DFT results

We ran strained cells' stresses (r²SCAN+rVV10) on sulvanite-type copper vanadium telluride (P-43m) (temperature: 900, carriers: electrons, doping: 19) and found that its P-wave modulus (AMSET input) is 67 GPa. When ScAlCO (R-3m) (temperature: 300) is calculated with r²SCAN, the lattice thermal conductivity along the most conductive direction at 300 K (BTE, r2SCAN) is 18.18 W m-1 K-1, the r2SCAN-BTE orientationally averaged lattice thermal conductivity at 300 K in the isotopically pure limit is 17.53 W m-1 K-1, the τ_4ph⁻¹/τ_tot⁻¹ for heat-carrying modes (r2SCAN-BTE, T = 300 K) is 4.2 %, the phonon MFP at 50% of cumulative κ_L at 300 K from the Boltzmann transport equation with r2SCAN is 61.6 nm, the κ_ph,a (300 K, r2SCAN BTE) is 18.18 W m-1 K-1 and the BTE-calculated b-direction phonon thermal conductivity κ_ph at 300 K in r2SCAN is 18.18 W m-1 K-1. We ran r²SCAN+rVV10 on chalcopyrite-type zinc silicon phosphide and found that its ΔE_f is -0.40 eV atom⁻¹. As measured, ZnSiP2 (I-42d) has a formation enthalpy of -123.9 kJ/mol. We ran phonons alone in r²SCAN, at 300 K on Hf3CSb (Cmcm) and found that its electronic mean free path ℓ at T = 300 K calculated with r²SCAN is 5.8 nm. We ran r²SCAN+rVV10 on ternary skutterudite Ge3Ir2S3 (R-3) and found that its magnetization M is 0.00 μ_B/atom. When LaPd2Si (Cmcm) is calculated with r²SCAN, with independent particles, the thin-film extinction coefficient (k) at λ = 193 nm is 1.67, the refractive index n of the film at 193 nm is 1.40 and the film thickness required to reach an optical density of 3 at 193 nm is 66 nm. We ran r²SCAN on Ca2RuIrO6 (P2_1/c) and found that its V/N is 11.4 Å^3/atom. When Y4Al4O11 (P1) is calculated with G0W0 with spin-orbit coupling, the calculated E_gap is 3.55 eV. When the (001) surface of Rb2Cd5As4 (Cmcm) is calculated with r²SCAN+rVV10, the surface energy per unit area is 0.58 J m-2. We ran r²SCAN+rVV10 on ordered MgSe0.5S0.5 (R-3m) and found that its magnetization M is 0.00 μ_B/atom. When half-Heusler MgPtSb (F-43m) is calculated with PBEsol, the shear modulus G is 38 GPa and the E is 102 GPa. When stannite-type copper zinc germanium sulfide is calculated with Boltzmann equation in the hybrid HSE06, the HSE06 BTE fraction of phonon thermal conductivity arising from intermode tunneling at 300 K is 1.98 %, the κ_L anisotropy (max/min) at 300 K from the HSE06 phonon BTE is 1.14, the LTC in the most thermally resistive direction at 300 K from the phonon Boltzmann equation at the HSE06 level is 7.40 W m-1 K-1, the phonon ⟨Γ/ω⟩ at 300 K (HSE06, BTE) is 2.93 % and the directionally averaged HSE06 κ_L at 300 K is 8.08 W m-1 K-1. We ran r²SCAN+rVV10 on Ni2In-type calcium fluoride (11-22) (remark: perhaps lowered by a distortion) and found that its surface energy per unit area is 0.42 J m-2. In the lab, CaF2 (fluorite, Fm-3m) shows a surface energy of 0.45 J/m² (controlled cleavage). We ran r²SCAN on Gd5C2Cl9 (P2_1/c) (remark: the magnetic order is undecided) and found that its magnetization M is 0.44 μ_B/atom. When Sc2AlN (C2/c) (temperature: 300, mass of: Al, mass: 7.0) is calculated with Boltzmann equation in r²SCAN, with Al's mass set to 7, the average frequency-normalised phonon broadening at 300 K from Boltzmann transport in r2SCAN with a modified mass for one element is 1.30 %, the off-diagonal share of the phonon thermal conductivity at 300 K from r2SCAN Boltzmann transport with one atomic species assigned a different mass is 3.00 %, the r2SCAN BTE 4ph share of heat-carrying phonon scattering at T = 300 K with mass substitution on one element is 3.0 % and the phonon MFP at 50% κ_L accumulation at 300 K from the r2SCAN BTE with the atomic mass of one element modified is 81.0 nm. We ran r²SCAN on La4Mg (I4/mmm) and found that its V/N is 35.8 Å^3/atom. We ran PBEsol on sudburyite (PdSb) (P63/mmc) and found that its magnetization M is 0.00 μ_B/atom. We ran r²SCAN+U, with HSE06's ε∞ on Gd2ZnTiO6 (P21/c) and found that its highest zone-centre phonon wavenumber with the longitudinal-optical (LO) correction is 690 cm⁻¹ and its maximum principal refractive index n_max is 2.16. When ordered ZnTe0.75Se0.25 (P-43m) is calculated with a calculation of effective masses (r²SCAN on HSE06's structure, without spin-orbit coupling), the electron density-of-states effective mass is 0.12 m_e, the DOS effective mass m_d* for holes is 1.69 m_e, the average hole effective mass is 0.55 m_e, the minimum energy separation to the next conduction band for states near the CBM is 1.21 eV, the lightest principal electron mass is 0.13 m_e and the electron effective mass in the heaviest direction is 0.13 m_e. We ran r²SCAN+rVV10, from the Fermi surface on 1T-hafnium ditelluride (P-3m1) and found that its average plasma frequency is 1.16 eV. When ScTe5 (011) (P-1) is calculated with r²SCAN (remark: may be polar), the surface energy per unit area is 0.18 J m-2. When Tb6ErTe8 (Fm-3m) is calculated with r²SCAN, the shear modulus G is 32 GPa and the E is 82 GPa. We ran HSE06 on BaCaTi2O6 (I4mm) and found that its magnetization M is 0.00 μ_B/atom. When SmPtGa (Pnma) is calculated with isotropic Eliashberg theory in PBEsol, the superconducting critical temperature T_c from the isotropic Eliashberg equations is 0.8 K. We ran r²SCAN on ordered Ge0.125Si0.875 (P-43m) and found that its shear modulus G is 67 GPa and its E is 163 GPa. When Bi4Te2Se (R-3m) is calculated with r²SCAN+D4, the ΔE_f is -0.24 eV atom⁻¹. We ran r²SCAN on LaSiBO5 stillwellite (P3_1) and found that its ρ_calc is 4.64 g/cm^3, its energy relative to competing phases is -26 meV/atom and its energy of cohesion is 6.87 eV atom⁻¹. We ran r²SCAN on YTaN2 (Pnma) and found that its calculated E_gap is 0.00 eV. When CuZn2AlS4 (I-42m) is calculated with DD-r²SCANH with spin-orbit coupling, the calculated E_gap is 3.58 eV. When Rb2Sb4S7 (P-1) is calculated with r²SCAN+rVV10, the compression modulus is 18 GPa. We ran r²SCAN on Sc5Co4Ag (P4/mmm) and found that its compression modulus is 95 GPa. When Li6Sr5 (Cmmm) is calculated with r²SCAN, the V/N is 38.5 Å^3/atom.